DFT results

According to phonons alone in r2SCAN, at 300 K, Mg3Zn (P6_3/mmc) has a mean free path of electrons at 300 K in r2SCAN of 18.7 nm.